Calculated properties

r2SCAN with HSE06 band edges gives an As_{Si} center in diruthenium trisilicide in Pbcn (8d (0.13, 0.4, 0.4), at the defect's most favourable chemical potentials) (remark: further charges may be stable) a formation energy with Fermi level in mid gap of 0.54 eV.

r2SCAN with HSE06 band edges predicts that a H_{i} center in CaY2O4 in Cmcm (at the allowed chemical potentials that minimize its formation energy) has a formation energy with Fermi level in mid gap of 0.18 eV.